Simulation summary

| crystal | space group | case | functional | ionization potential (IP) [eV] |
|---|---|---|---|---|
| rhombohedral LuLaO₃(10-11) surface | No. 148 | 9.6 Å thick film | r2SCAN+D3(BJ) | 4.02 |